DFT results

Compound; Method; Nearest surface Mo distance from adsorbate Si [Å]
atomic Si adsorbed on Mo(110); rev-vdW-DF2; 2.43